Task: estimate the r²SCAN+rVV10 result for C15H14ClN5O4 (C2/c).
Answer: nearest neighbours (H–N) 1.02 Å, nearest neighbours (C–H) 1.08 Å, nearest neighbours (C–N) 1.33 Å and nearest neighbours (O–Cl) 1.44 Å

Q: What does DFT (r2SCAN) give for V11Ru (Immm)?
A: The nearest neighbours (V–V) is 2.54 Å and the nearest neighbours (V–Ru) is 2.57 Å.